DFT results

GGA-PBEsol gives Ti/Rh(100), single adatom at a close-packed step an energy change on moving from the terrace to the foot of the step of -0.403 eV.
r2SCAN ΔSCF on r2SCAN+rVV10 geometries gives a C atom (bonded to 2 H and 2 C) of intact adsorbed CpH on clean Mo(110) (surface concentration Γ = 0.89 nm⁻²) (remark: its lab check passed, but had no case like this) a C 1s BE (vs. EF, one-point calibration to experiment) of 284.90 eV.